r2SCAN+rVV10 predicts that tetrakis(ethylmethylamido)hafnium adsorbed on a full inhibitor layer of (dimethylamino)trimethylsilane (bound by SiMe3(NMe2) + H* → SiC3H9* + C2H7N; 2.8 per nm²), less one molecule per cell, on amorphous SiO2 with 4.1 OH/nm² (cell footprint 1.45 nm²) (remark: one patch of a glass that a learned potential made; the slab has a lower form) has a shortest distance from the molecule's H to the surface's Si of 3.05 Å, a height of the precursor's Hf above the undisturbed layer's top heavy atom of 2.3 Å and a net Bader charge of the adsorbed molecule of 0.01 e.